Crystal  Space group  Case  Functional  Remark  Result
tetragonal strontium titanium oxide  -  osmium-on-titanium substitution, charge +1, spin 3/2, about C1 symmetry, nucleus: O with 2 Ti at 1.87 to 2.04 Å and 2 Sr at 2.69 to 2.70 Å, 4.3 Å from the atom with the most spin  HSE06  some of the distortion may be the host's own  isotropic ¹⁷O hyperfine coupling a -0.35 MHz; axial ¹⁷O hyperfine coupling b (A∥ = a + 2b) -0.47 MHz; quadrupole coupling eQVzz/h of ¹⁷O -0.99 MHz; field-gradient asymmetry η 0.08; net spin on the atom (in its Voronoi cell) 0.006 electrons; net p spin on the atom (in its PAW sphere) 0.005 electrons
bixbyite indium sesquioxide  Ia-3  cadmium-on-indium substitution, charge +1, spin 1, on the In site with 6 O at a mean 2.19 Å, about C2 symmetry, nucleus: O with 3 In at 2.19 to 2.29 Å and 1 Cd at 2.36 Å, with the most spin, mean of 2 alike  DD-PBE0 on HSE06 geometries  a lower, rearranged state exists  isotropic ¹⁷O hyperfine coupling a -18.3 MHz; axial ¹⁷O hyperfine coupling b (A∥ = a + 2b) -48.2 MHz; quadrupole coupling eQVzz/h of ¹⁷O -10.4 MHz; net spin on the atom (in its Voronoi cell) 0.623 electrons
α-Al2O3  R-3c  Cd on Al's site, charge 0, spin 1/2, about C1 symmetry, nucleus: O with 3 Al at 1.82 to 1.95 Å and 1 Cd at 2.23 Å, 2.67 Å from the atom with the most spin  PBEsol on HSE06 geometries  -  isotropic ¹⁷O hyperfine coupling a -3.44 MHz; axial ¹⁷O hyperfine coupling b (A∥ = a + 2b) -10.5 MHz; net spin on the atom (in its Voronoi cell) 0.065 electrons
monoclinic hafnium dioxide  -  defect pair of a scandium-on-hafnium substitution and a tantalum-on-hafnium substitution, charge +1, spin 1/2, about C1 symmetry, nucleus: O with 3 Hf at 2.04 to 2.15 Å, 2.76 Å from the atom with the most spin  HSE06  -  isotropic ¹⁷O hyperfine coupling a -8.61 MHz; axial ¹⁷O hyperfine coupling b (A∥ = a + 2b) -9.14 MHz; quadrupole coupling eQVzz/h of ¹⁷O -1.22 MHz; field-gradient asymmetry η 0.54; net spin on the atom (in its Voronoi cell) 0.052 electrons; net s spin on the atom (in its PAW sphere) 0.001 electrons
m-zirconium oxide  -  gold-on-zirconium substitution, charge -2, spin 1/2, about C1 symmetry, nucleus: O with 1 Au at 2.09 Å and 3 Zr at 2.09 to 2.24 Å, 2.09 Å from the atom with the most spin  DD-PBE0 on HSE06 geometries  -  isotropic ¹⁷O hyperfine coupling a -48.5 MHz; axial ¹⁷O hyperfine coupling b (A∥ = a + 2b) -12.7 MHz; quadrupole coupling eQVzz/h of ¹⁷O -2.87 MHz; net spin on the atom (in its Voronoi cell) 0.076 electrons
MgO  Fm-3m  Na on Mg's site next to a vacancy of Mg, charge +1, spin 2, about C2v symmetry, nucleus: O with 4 Mg at 2.02 to 2.21 Å and 1 Na at 2.25 Å, with the most spin, mean of 2 alike  r2SCAN on HSE06 geometries  in a test radical the isotropic part was over 25% off the all-electron value  isotropic ¹⁷O hyperfine coupling a -20.6 MHz; axial ¹⁷O hyperfine coupling b (A∥ = a + 2b) -24.9 MHz
cubic Y2O3  Ia-3  F on O's site next to Zr on Y's site, charge -1, spin 1/2, on the Y site with 6 O at a mean 2.28 Å, about C1 symmetry, nucleus: O with 4 Y at 2.23 to 2.28 Å, 4.06 Å from the atom with the most spin  r2SCAN on HSE06 geometries  in a test radical the isotropic part was over 25% off the all-electron value  isotropic ¹⁷O hyperfine coupling a -16.1 MHz; axial ¹⁷O hyperfine coupling b (A∥ = a + 2b) -3.68 MHz
wurtzite ZnO  P63mc  Cu on Zn's site next to N on O's site, charge -1, spin 1/2, about C3v symmetry, nucleus: O with 4 Zn at 1.95 to 2.01 Å, 3.8 Å from the atom with the most spin, mean of 6 alike  PBEsol on HSE06 geometries  -  isotropic ¹⁷O hyperfine coupling a 1.76 MHz; axial ¹⁷O hyperfine coupling b (A∥ = a + 2b) -0.17 MHz; quadrupole coupling eQVzz/h of ¹⁷O 0.41 MHz; net spin on the atom (in its Voronoi cell) -0.001 electrons
monoclinic gallia  -  defect pair of a calcium-on-gallium substitution and an oxygen vacancy defect, charge 0, spin 1/2, on the O site with 3 Ga at a mean 1.91 Å and the Ga site with 6 O at a mean 2.00 Å, about C1 symmetry, nucleus: O with 3 Ga at 1.86 to 1.92 Å, 3.5 Å from the atom with the most spin  HSE06  this charge is never the stable one  isotropic ¹⁷O hyperfine coupling a -17.2 MHz; axial ¹⁷O hyperfine coupling b (A∥ = a + 2b) -2.05 MHz; quadrupole coupling eQVzz/h of ¹⁷O 7.05 MHz; field-gradient asymmetry η 0.22; net spin on the atom (in its Voronoi cell) 0.020 electrons; net s spin on the atom (in its PAW sphere) 0.002 electrons
zircon-type hafnium orthosilicate  -  defect pair of a phosphorus-on-silicon substitution and a titanium-on-hafnium substitution, charge 0, spin 1/2, about C2v symmetry, nucleus: O with 1 Si at 1.62 Å, 1 Hf at 2.10 Å and 1 Ti at 2.14 Å, 2.14 Å from the atom with the most spin, mean of 2 alike  r2SCAN on HSE06 geometries  in a test radical the isotropic part was over 25% off the all-electron value  isotropic ¹⁷O hyperfine coupling a 0.81 MHz; axial ¹⁷O hyperfine coupling b (A∥ = a + 2b) -1.66 MHz
HfZrO4  Pc  Sc on Hf's site, polar orthorhombic phase, Hf and Zr in alternate (001) planes, charge +1, spin 1, about C1 symmetry, nucleus: O with 2 Zr at 2.03 to 2.26 Å and 1 Hf at 2.12 Å, 2.57 Å from the atom with the most spin  HSE06  a lower, rearranged state exists  isotropic ¹⁷O hyperfine coupling a -7.17 MHz; axial ¹⁷O hyperfine coupling b (A∥ = a + 2b) -8.02 MHz; quadrupole coupling eQVzz/h of ¹⁷O 2.08 MHz; field-gradient asymmetry η 0.80; net spin on the atom (in its Voronoi cell) 0.092 electrons; net s spin on the atom (in its PAW sphere) 0.002 electrons
rutile stannic oxide  -  zinc-on-tin substitution, charge +1, spin 3/2, about Cs symmetry, nucleus: O with 2 Sn at 2.15 to 2.16 Å and 1 Zn at 2.36 Å, with the most spin, mean of 2 alike  DD-PBE0 on HSE06 geometries  a lower, rearranged state exists  isotropic ¹⁷O hyperfine coupling a -16.4 MHz; axial ¹⁷O hyperfine coupling b (A∥ = a + 2b) -44.9 MHz; quadrupole coupling eQVzz/h of ¹⁷O -14.3 MHz; net spin on the atom (in its Voronoi cell) 0.931 electrons
alpha-quartz GeO2  P3121  F on O's site next to Y on Ge's site, charge +1, spin 1/2, about C1 symmetry, nucleus: O with 1 Ge at 1.80 Å and 1 Y at 2.63 Å, with the most spin  PBEsol on HSE06 geometries  -  isotropic ¹⁷O hyperfine coupling a -22.6 MHz; axial ¹⁷O hyperfine coupling b (A∥ = a + 2b) -112 MHz; quadrupole coupling eQVzz/h of ¹⁷O -10.9 MHz; net spin on the atom (in its Voronoi cell) 0.779 electrons
alpha-quartz SiO2  P3221  B on Si's site next to interstitial K, charge +1, spin 1/2, about C1 symmetry, nucleus: O with 1 Si at 1.65 Å and 1 K at 2.44 Å, with the most spin  r2SCAN on HSE06 geometries  in a test radical the isotropic part was over 25% off the all-electron value  isotropic ¹⁷O hyperfine coupling a -92.5 MHz; axial ¹⁷O hyperfine coupling b (A∥ = a + 2b) -129 MHz
rutile titania  -  defect pair of an aluminum-on-titanium substitution and an interstitial hydrogen atom, charge +1, spin 1/2, about C1 symmetry, nucleus: O with 3 Ti at 1.95 to 2.00 Å, 2.77 Å from the atom with the most spin  PBEsol on HSE06 geometries  -  isotropic ¹⁷O hyperfine coupling a -3.66 MHz; axial ¹⁷O hyperfine coupling b (A∥ = a + 2b) -5.16 MHz; quadrupole coupling eQVzz/h of ¹⁷O 1.05 MHz; net spin on the atom (in its Voronoi cell) 0.032 electrons